First-principles data

Compound  Symmetry  System  Method  Remark  Substitution energy [eV]
Al3Ni2Ce  P6/mmm  substitutional Lu impurity at the Ce site (Lu_Ce), 1 in 6  optB88-vdW  doubtful: it includes the strain energy of another functional's geometry  0.03
CdAl2SnO6  P-3m1  In substituting for Cd, 1 in 4  LAK  doubtful: it includes the strain energy of another functional's geometry  -2.04
Au4Ti  C2/m  substitutional Cr impurity at the Ti site (Cr_Ti), 1 in 6  BEEF-vdW  doubtful: it includes the strain energy of another functional's geometry  1.14
Ga3AlRh4Li8  P-43m  substitutional Cd impurity at the Ga site (Cd_Ga), 1 in 6  AM05  doubtful: it includes the strain energy of another functional's geometry  1.10
Sr5As3H  P63/mcm  P substituting for As, 1 in 12  r2SCAN  -  0.24
IrBaGe  P2_13  substitutional Ca impurity at the Ba site (Ca_Ba), 1 in 8  LDA  doubtful: it includes the strain energy of another functional's geometry  0.02
Pd6Y2Sb3  P31m  substitutional Sn impurity at the Sb site (Sn_Sb), 1 in 9  HSE06  doubtful: it includes the strain energy of another functional's geometry  0.22
Zr7HfN8  C2/m  substitutional C impurity at the N site (C_N) (site 4 of 4), 1 in 24  HSE06  -  1.08
ZnIr4Ca2Si3  P-4m2  substitutional Al impurity at the Si site (Al_Si) (4-fold site), 1 in 9  PET-OMAD-S (machine-learned potential)  -  0.22
Rh3Ti5  P6_3/mcm  substitutional Zr impurity at the Ti site (Zr_Ti) (8-fold site), 1 in 20  rev-vdW-DF2  doubtful: it includes the strain energy of another functional's geometry  0.47
Ti2Hf3Se10  P-3m1  substitutional Cl impurity at the Se site (Cl_Se) (site 3 of 5), 1 in 30  r²SCAN+D3(BJ)-ATM  doubtful: it includes the strain energy of another functional's geometry  -0.50
SnRh6Mo  P4/mmm  substitutional Bi impurity at the Sn site (Bi_Sn), 1 in 4  r2SCAN  -  1.25